According to HSE, Fr4HgAsP (space group P21/m, no. 11) has a mixing energy relative to Fr4HgP2 and Fr4HgAs2 in the R-3m structure of 0.395 meV per atom.